First-principles data

ordered Hf₀.₅Zr₁.₅Zn (P4mm, #99), at the lattice parameters of HfZr₃Au₂ | r²SCAN | mean distance to the nearest neighbour 2.954 Å | mean distance from the Zn site to its 12 nearest neighbours 3.066 Å
Mn₃Ga₂Al (Cmmm, #65), +4.5% shear deformation between [010] and [001] | r²SCAN | mean distance to the nearest neighbour 2.599 Å | shortest distance from Ga to its first shell of neighbours 2.593 Å | longest distance from Ga to its first shell of neighbours 2.740 Å
BaCa₂O₃ (Immm, #71), at the lattice parameters of BaSr₂O₃ | HSE06 | mean distance to the nearest neighbour 2.498 Å | mean distance from the Ca site to its 6 nearest neighbours 2.593 Å
ordered NbS₀.₇₅Se₁.₂₅ (P3m1, #156), uniaxially strained by +2.4% along [1-100], zero transverse strain | r2SCAN+D3(BJ) | mean distance to the nearest neighbour 2.541 Å | shortest distance from Se to its first shell of neighbours 2.593 Å | longest distance from Se to its first shell of neighbours 2.631 Å